germanium(II) iodide (GeI2) in P41212 by r2SCAN meta-GGA => formation energy per atom -0.25 eV atom⁻¹; vs measured: GeI2 (P-3m1): formation enthalpy -88.002 kJ/mol, or -0.30403 eV/atom (298 K)
cesium copper silver hydride (Cs2CuAgH4) in C2 by r2SCAN meta-GGA => net spin moment 0.00 μB per atom
Eu2SiO4 in P21/m by r2SCAN+rVV10 => formation energy per atom -3.22 eV atom⁻¹
MgNi3B2 in P6222 by DFT (PBE) => formation energy per atom -0.39 eV atom⁻¹